{"formula": "GaAs", "case": "vacancy-Te pair (VGa–TeAs), charge 0, spin 1, about C3v symmetry, nucleus: As with 4 Ga at 2.45 to 2.48 Å, 4.12 Å from the atom with the most spin, mean of 6 alike", "xc": "DD-PBE0 on HSE06 geometries", "remark": "the ground state is unsure; probably depends on the cell's size", "CQ(⁷⁵As) [MHz]": 13.1, "Voronoi spin population of the atom [electrons]": 0.044}
{"formula": "4H-SiC", "case": "Cl-As pair (ClC–AsSi), 4H polytype, charge -1, spin 1/2, on the hexagonal site of C and the hexagonal site of Si, about C1 symmetry, nucleus: As with 3 C at 1.91 Å and 3 Si at 2.52 to 2.53 Å, part of the defect, 4.18 Å from the atom with the most spin", "xc": "HSE06", "CQ(⁷⁵As) [MHz]": -204, "η": 0.05, "Voronoi spin population of the atom [electrons]": 0.000}
{"formula": "GaN", "case": "P-As pair (PN–AsN), charge +1, spin 1/2, about C1 symmetry, nucleus: As with 4 Ga at 2.29 to 2.35 Å, part of the defect and with the most spin", "xc": "HSE06", "CQ(⁷⁵As) [MHz]": 169, "η": 0.21, "Voronoi spin population of the atom [electrons]": 0.302, "spin-up minus spin-down s occupation in the atom's PAW sphere [electrons]": 0.008, "site-projected net spin of p character (PAW sphere) [electrons]": 0.187, "d-projected spin magnetization within the atom's PAW sphere [electrons]": 0.003}
{"formula": "alpha-quartz SiO2", "sg": "P3221", "case": "As on Si's site next to S on O's site, charge 0, spin 1/2, about C1 symmetry, nucleus: As with 3 O at 1.75 to 1.79 Å and 1 S at 2.34 Å, part of the defect, 2.34 Å from the atom with the most spin", "xc": "PBEsol on HSE06 geometries", "CQ(⁷⁵As) [MHz]": -91.2, "Voronoi spin population of the atom [electrons]": 0.268}